## BaMgO2 [P3121, trigonal]
r2SCAN meta-GGA results
net magnetic moment: 0.00 μB per atom

## ZrNi2Zn3 [P6/mmm, hexagonal]
r2SCAN+rVV10 results
net magnetic moment: 0.00 μB per atom

## Dy2O2S [P-3m1, trigonal]
r2SCANh results
remark: 4f moments left out
net magnetic moment: 0.00 μB per atom

## Y2IrO6 [P21/c, monoclinic]
r2SCAN meta-GGA results
net magnetic moment: 0.00 μB per atom

## cubic In2O3
HSE06 hybrid DFT results
net magnetic moment: 0.00 μB per atom

## Y2SnSb [Cmcm, orthorhombic]
r2SCAN+rVV10 results
net magnetic moment: 0.00 μB per atom

## ordered Sn0.5Si0.5Te [Pm, monoclinic]
r2SCAN+rVV10 results
net magnetic moment: 0.00 μB per atom

## Y6CdIn5 [Immm, orthorhombic]
r2SCAN meta-GGA results
net magnetic moment: 0.00 μB per atom

## ZrCuSiAs-type LaMnAsO [P4/nmm, tetragonal]
r2SCAN meta-GGA results
net magnetic moment: 0.00 μB per atom

## K2TlGdI6 [R3, rhombohedral]
r2SCAN+rVV10 results
remark: the magnetic order is undecided
net magnetic moment: 0.70 μB per atom

## Ti4GeN3 [P63/mmc, hexagonal]
r2SCAN meta-GGA results
net magnetic moment: 0.00 μB per atom

## AgZnGaPo3 [Cm]
r2SCAN+rVV10 results
net magnetic moment: 0.00 μB per atom

## Zn2GeTe4 [I-42m, tetragonal]
r2SCAN meta-GGA results
net magnetic moment: 0.00 μB per atom

## KPrTe2 [R-3m]
r2SCAN+rVV10 results
remark: 4f moments left out
net magnetic moment: 0.00 μB per atom

## pyrochlore Ca2Sb2O7
r2SCAN meta-GGA results
net magnetic moment: 0.00 μB per atom

## K3Al2(PO4)3 [Pna21, orthorhombic]
r2SCAN+rVV10 results
net magnetic moment: 0.00 μB per atom